[DFT-PBEsol] Pb3SnCd2Te6 [P-3m1], P-3m1 order with 0% unlike pairs: density of states within about 0.4 eV of the Fermi level = 0.150 states/eV per atom, energy relative to the P3m1 order = -0.323 meV/atom